First-principles data

Formula	Case	Method	N 2p share of the orbital emptied by vertical ionization [%]	H 1s share of the orbital emptied by vertical ionization [%]	C 2p share of the orbital emptied by vertical ionization [%]	La 5d share of the orbital emptied by vertical ionization [%]	Root-mean-square radius of the orbital emptied by vertical ionization [Å]
gaseous LaCl2(NiPr2)	name: dichloro(diisopropylamido)lanthanum	ωB97M-V//ωB97X-D3(BJ)	69	9	8	6	1.7